First-principles data

| Crystal | Space group | System | Functional | Remark | Result | experiment |
|---|---|---|---|---|---|---|
| Nb2Co7 | C2/m | (001) surface, 17.5 Å film | GGA-PBEsol | - | net magnetic moment μ 0.7 μ_B/atom | - |
| rhombohedral ordered Cd0.4Zn0.6S0.2Se0.8 | R3m, No. 160 | In substitutional on Cd (next to 3 S and 1 Se), 1/8 substitution | r²SCAN+D4 | - | energy of substitution 1.2 eV | - |
| triclinic HgTeCl | P-1, No. 2 | two-dimensional (2D) nanosheet, 4 layers thick | HSE06+D3 | - | theoretical VBM–CBM gap 1.5 eV | - |
| trigonal ordered TaMoSe2.5Te1.5 | P3m1, No. 156 | Bi substitutional on Te (site 1 of 3), 1/9 substitution | HSE | - | density of states within about 0.4 eV of the Fermi energy 0.238 states/eV per atom; spin polarization P close to the Fermi level 2.72 %; net spin magnetic moment per cell 2.967 μ_B; max. atomic spin moment m_s 0.459 μ_B | - |
| monoclinic gallium sesquiselenide (Ga2Se3) | C2/m, No. 12 | neutral Se self-interstitial, in the gallium-rich limit, using a cell of 30 atoms | MACE-MPA-0+D3(BJ) (machine-learned potential) | - | ΔE_f 1.6 eV | - |
| orthorhombic PdNi2B | Cmcm, No. 63 | - | PET-OMat-S (machine-learned potential) | - | bulk modulus B 200 GPa | - |
| rhombohedral CsYbS2(11-20) slab | R-3m, No. 166 | 5.9-Å-thick slab | PET-OMat-S (machine-learned potential) | - | γ_surf 0.5 J/m2 | - |
| triclinic TlCr5Se8 | P-1, No. 2 | Ni substitutional on Cr (site 1 of 3), 1/10 substitution | r²SCAN | - | length of lattice vector a 3.660 Å; unit-cell parameter b 9.077 Å; lattice constant c 9.614 Å; average nearest-neighbor distance at the 6-coordinate dopant site 2.464 Å; per-atom volume change ΔV/V_0 -0.541 % | - |
| rhombohedral BaRhCu2(11-20) slab | R3m, No. 160 | 4.3-Å-thick slab | r²SCAN | - | work function 3.4 eV | - |
| ramsdellite TiO2 | Pnma | Ir substituting for Ti, 1 in 8 | HSE | - | theoretical widest DOS gap near the Fermi level E_F 1.702 eV; theoretical energy gap between occupied and unoccupied states 1.702 eV; net spin magnetic moment per cell 1 μ_B; max. atomic spin moment m_s 0.568 μ_B | undoped TiO2 (anatase, I41/amd): band gap 3.2 eV |
| monoclinic FeCo6NiPd | Cm, No. 8 | - | GGA-PBEsol | - | density of states within about 0.4 eV of the Fermi energy 1.026 states/eV per atom; spin polarization P close to the Fermi level -58.24 %; max. atomic spin moment m_s 2.599 μ_B; E_mix (ref. FeCo6Pd2 and FeCo6Ni2, both C2/m) 3.109 meV/atom | - |
| tetragonal YNi2Zn4 | I4/mmm, No. 139 | - | PET-OMat-S (machine-learned potential) | - | elastic constant C44 40.30 GPa; ν_H 0.307; longitudinal wave velocity of the polycrystalline aggregate 4.698 km s⁻¹; polycrystalline transverse sound velocity 2.481 km s⁻¹; Debye temperature (elastic) 335.4 K | - |
| orthorhombic Rb2GeCl3Br | Fmm2, No. 42 | - | GGA-PBEsol | - | theoretical VBM–CBM gap 1.3 eV | - |
| orthorhombic trichromium dicarbide (Cr3C2) | Cmcm, No. 63 | (110) surface plane, 10.7-Å-thick slab | HSE | doubtful: it includes the strain energy of another functional's geometry | γ_surf 3.0 J/m2 | - |
| monoclinic ordered Bi2S2.5Se0.5(010) slab | C2/m, No. 12 | 4.0-Å-thick slab | HSE | - | theoretical direct gap E_g,dir 2.101 eV | - |
| cadmium silicon diphosphide chalcopyrite | - | Ga substitutional on Si, 1/8 substitution | HSE | doubtful: it includes the strain energy of another functional's geometry | energy of substitution 1.0 eV | - |
| Au2Ag2GaSn7 | Cm | close pair | rev-vdW-DF2 | doubtful: it includes the strain energy of another functional's geometry | energy of the pair relative to the two isolated defects -0.039 eV | - |
| cubic ScHfZn2 | Fm-3m, No. 225 | - | GGA-PBEsol | - | formation energy -0.3 eV/atom | - |
| monoclinic ZrS2Br2 | C2/m, No. 12 | two-dimensional (2D) nanosheet, 2 layers thick | HSE06+D3 | - | electron affinity χ 4.3 eV | - |
| monoclinic BiSbSeTe2 | Cm, No. 8 | two-dimensional (2D) nanosheet, 2 layers thick | rev-vdW-DF2 | - | energy of cleavage 0.4 J/m2 | - |
| monoclinic NaLiZnSe2 | C2/m, No. 12 | - | HSE | - | average volume per atom 22 Å3/atom | - |
| trigonal boron monoselenide (BSe) | P-3m1, No. 164 | two-dimensional (2D) nanosheet, 3 layers thick | LDA+SOC | - | CBM effective mass 0.33 m_e | - |
| tetragonal Nb3Mo | P4/mmm, No. 123 | - | SevenNet-l3i5 (machine-learned potential) | - | average volume per atom 18 Å3/atom | - |
| Zn2SnGeO6 | R3 | In substituting for Zn (site 2 of 2), 1 in 8 | r²SCAN | doubtful | energy of substitution 1.2 eV | - |
| rhombohedral RuAgF6 | R-3, No. 148 | neutral Ru-site vacancy, 32 atoms per supercell | r²SCAN | - | average outward movement of the atoms coordinating the defect site 0.513 Å; max. displacement of host atoms 0.554 Å | - |
| hexagonal BaPd5 | P6/mmm, No. 191 | Au substitutional on Pd (8-fold site), 1/30 substitution | r²SCAN | - | length of lattice vector a 5.549 Å; lattice constant c 4.364 Å; average nearest-neighbor distance at the 8-coordinate dopant site 2.774 Å; per-atom volume change ΔV/V_0 0.487 % | - |
| orthorhombic Ba3Sr4O7 | Immm, No. 71 | P substitutional on O (site 4 of 4), 1/14 substitution | r²SCAN+D3(BJ) | - | energy of substitution 5.4 eV | - |
| orthorhombic Pd2S3 | Pmmn, No. 59 | two-dimensional (2D) nanosheet, 2 layers thick | HISS | doubtful: this k-mesh is coarse for a metal | ionization energy 6.2 eV | - |
| trigonal ZnNbF6 | P312, No. 149 | neutral F-site vacancy, 24-atom supercell, referenced to the pure elements | r²SCAN | - | ΔE_f 4.6 eV | - |
| trigonal Fe2Co3Ge(10-10) slab | P-3m1, No. 164 | 3.4-Å-thick slab | r²SCAN | - | net magnetic moment μ 1.9 μ_B/atom | - |
| hexagonal Mn4AuC2As(11-20) slab | P-6m2, No. 187 | 5.9-Å-thick slab | r²SCAN+rVV10 | doubtful: it includes the strain energy of another functional's geometry | γ_surf 1.8 J/m2 | - |
| rhombohedral Sc4IrCo2(0001) slab | R-3m, No. 166 | 14.2-Å-thick slab | optPBE-vdW | - | work function 3.0 eV | - |